First-principles data

We ran DFT-r2SCAN on Mo (space group Im-3m) (under (112)[11-1] shear, all other stress components relaxed) and found that its separation of the neighboring molybdenum atoms pulled apart most when sheared to 0% strain is 2.729 Å, its separation of the neighboring molybdenum atoms pulled apart most when sheared to 1.4% strain is 2.746 Å, its separation of the neighboring molybdenum atoms pulled apart most when sheared to 3.5% strain is 2.773 Å, its separation of the neighboring molybdenum atoms pulled apart most when sheared to 7% strain is 2.824 Å, its separation of the neighboring molybdenum atoms pulled apart most when sheared to 10.5% strain is 2.881 Å and its separation of the neighboring molybdenum atoms pulled apart most when sheared to 14% strain is 2.940 Å.